Simulation summary

C6H6S6 (P21/c), +1.6% uniaxial strain parallel to [010] by HSE06+D3 -> theoretical smallest direct gap 3.554 eV, reciprocal of the direction-averaged inverse hole effective mass 4.066 m0, total energy per atom referenced to zero strain 0.074 meV/atom, stress along the uniaxial loading direction (positive for tension) 0.242 GPa
BaAgBiTe3 (P21/m) by HSE06 hybrid DFT -> theoretical smallest direct gap 1.371 eV
ordered Mg0.5Zn0.5S0.5Se0.5 (Pm) by DFT (PBEsol) -> theoretical smallest direct gap 1.936 eV
ordered Ga2SiTe0.5Se0.5 (I-4), 4 GPa by LMBJ -> theoretical smallest direct gap 1.520 eV
Si6H12N3OP (R3m) by HISS+SOC -> theoretical smallest direct gap 4.432 eV
CBrN (P4/nmm), at 0.5 GPa by HSE06+D3 -> theoretical smallest direct gap 6.780 eV
Cs2SCl2Br4 (I4/mmm) by PBEsol+D3(BJ) -> theoretical smallest direct gap 1.988 eV
NaMgYI6 (P312), at the lattice parameters of NaMgBiI6 by HSE06 hybrid DFT -> theoretical smallest direct gap 3.908 eV
Ba4AgAuO6 (Cmcm), 20 GPa by HSE06 hybrid DFT -> theoretical smallest direct gap 2.839 eV
BaZrTiO5 (C2/c) by r2SCAN meta-GGA -> theoretical smallest direct gap 4.011 eV
ordered Cd0.25Hg0.75S (R3m), -1.2% uniaxial strain parallel to [11-20] by HSE06 hybrid DFT -> theoretical smallest direct gap 0.683 eV
AgAu3In4O8 (Imm2) by HSE06 hybrid DFT -> theoretical smallest direct gap 1.029 eV